1. tetragonal In<sub>3</sub>GaTe<sub>4</sub> (space group I-42m, #121): r2SCAN+rVV10 threshold photon energy ħω_ib for interband absorption 1.00 eV, solar absorptance of an opaque sample 58 %, visible light transmittance of a 10 nm film 26 %, width of the energy range where the principal components of Re ε differ in sign 0.00 eV, average imaginary part of the interband relative permittivity (800–2500 nm) 1.5
2. trigonal WMoTeSe<sub>2</sub>S (space group P3m1, #156): r2SCAN+rVV10 threshold photon energy ħω_ib for interband absorption 1.19 eV, solar absorptance of an opaque sample 60 %, visible light transmittance of a 10 nm film 29 %, width of the energy range where the principal components of Re ε differ in sign 0.00 eV, average imaginary part of the interband relative permittivity (800–2500 nm) 1.1
3. orthorhombic K<sub>2</sub>Ag<sub>2</sub>Te<sub>3</sub> (space group Cmcm, #63): r2SCAN+rVV10 threshold photon energy ħω_ib for interband absorption 0.41 eV, solar absorptance of an opaque sample 75 %, visible light transmittance of a 10 nm film 67 %, width of the energy range where the principal components of Re ε differ in sign 0.00 eV, average imaginary part of the interband relative permittivity (800–2500 nm) 2.7
4. monoclinic AgCuS<sub>4</sub> (space group P2/c, #13): r²SCAN threshold photon energy ħω_ib for interband absorption 0.38 eV, quasi-static Q<sub>LSPR</sub> (−ε<sub>1</sub>/ε<sub>2</sub>) at 633 nm 0.14, solar absorptance of an opaque sample 62 %, visible light transmittance of a 10 nm film 73 %, width of the energy range where the principal components of Re ε differ in sign 0.00 eV, average imaginary part of the interband relative permittivity (800–2500 nm) 21
5. cubic TlRa<sub>2</sub>SbO<sub>6</sub> (space group Fm-3m, #225): r²SCAN threshold photon energy ħω_ib for interband absorption 0.45 eV, solar absorptance of an opaque sample 85 %, visible light transmittance of a 10 nm film 84 %, average imaginary part of the interband relative permittivity (800–2500 nm) 1.8
6. GeTe (space group R-3m): r2SCAN+rVV10 threshold photon energy ħω_ib for interband absorption 0.40 eV, solar absorptance of an opaque sample 50 %, visible light transmittance of a 10 nm film 17 %, width of the energy range where the principal components of Re ε differ in sign 0.00 eV, average imaginary part of the interband relative permittivity (800–2500 nm) 11
7. rhombohedral YScCS (space group R3m, #160): r²SCAN threshold photon energy ħω_ib for interband absorption 0.51 eV, solar absorptance of an opaque sample 65 %, visible light transmittance of a 10 nm film 41 %, width of the energy range where the principal components of Re ε differ in sign 0.00 eV, average imaginary part of the interband relative permittivity (800–2500 nm) 6.0
8. monoclinic BaPdZrSe<sub>3</sub> (space group P2<sub>1</sub>/m, #11): r2SCAN+rVV10 threshold photon energy ħω_ib for interband absorption 0.87 eV, solar absorptance of an opaque sample 68 %, visible light transmittance of a 10 nm film 45 %, width of the energy range where the principal components of Re ε differ in sign 0.00 eV, average imaginary part of the interband relative permittivity (800–2500 nm) 1.4
9. tetragonal InSe (space group I4/mmm, #139): r²SCAN threshold photon energy ħω_ib for interband absorption 1.17 eV, solar absorptance of an opaque sample 57 %, visible light transmittance of a 10 nm film 21 %, width of the energy range where the principal components of Re ε differ in sign 0.00 eV, average imaginary part of the interband relative permittivity (800–2500 nm) 0.89
10. tetragonal Ru<sub>2</sub>Sn<sub>3</sub>: r²SCAN threshold photon energy ħω_ib for interband absorption 0.86 eV, solar absorptance of an opaque sample 50 %, visible light transmittance of a 10 nm film 21 %, width of the energy range where the principal components of Re ε differ in sign 0.00 eV, average imaginary part of the interband relative permittivity (800–2500 nm) 12
11. tetragonal Ba<sub>3</sub>CaB<sub>24</sub> (space group P4/mmm, #123): r²SCAN threshold photon energy ħω_ib for interband absorption 1.91 eV, solar absorptance of an opaque sample 71 %, visible light transmittance of a 10 nm film 56 %, width of the energy range where the principal components of Re ε differ in sign 0.00 eV, average imaginary part of the interband relative permittivity (800–2500 nm) 0.04
12. monoclinic Na2HfSnTe4 (space group P2/m): r2SCAN+rVV10 threshold photon energy ħω_ib for interband absorption 0.97 eV, solar absorptance of an opaque sample 63 %, visible light transmittance of a 10 nm film 54 %, width of the energy range where the principal components of Re ε differ in sign 0.00 eV, average imaginary part of the interband relative permittivity (800–2500 nm) 4.4
13. hexagonal YScCSe (space group P-6m2, #187): r²SCAN threshold photon energy ħω_ib for interband absorption 0.71 eV, solar absorptance of an opaque sample 64 %, visible light transmittance of a 10 nm film 36 %, width of the energy range where the principal components of Re ε differ in sign 0.00 eV, average imaginary part of the interband relative permittivity (800–2500 nm) 4.0
14. triclinic CdSnGeAsP (space group P1, #1): r²SCAN threshold photon energy ħω_ib for interband absorption 0.63 eV, solar absorptance of an opaque sample 56 %, visible light transmittance of a 10 nm film 26 %, width of the energy range where the principal components of Re ε differ in sign 0.00 eV, average imaginary part of the interband relative permittivity (800–2500 nm) 4.9
15. rhombohedral Cs<sub>6</sub>PdSb<sub>2</sub> (space group R-3m, #166): r2SCAN+rVV10 threshold photon energy ħω_ib for interband absorption 0.62 eV, solar absorptance of an opaque sample 70 %, visible light transmittance of a 10 nm film 54 %, width of the energy range where the principal components of Re ε differ in sign 0.00 eV, average imaginary part of the interband relative permittivity (800–2500 nm) 4.0
16. SrZn2Sb2 (space group P-3m1): r2SCAN+rVV10 threshold photon energy ħω_ib for interband absorption 1.09 eV, solar absorptance of an opaque sample 59 %, visible light transmittance of a 10 nm film 28 %, width of the energy range where the principal components of Re ε differ in sign 0.00 eV, average imaginary part of the interband relative permittivity (800–2500 nm) 1.3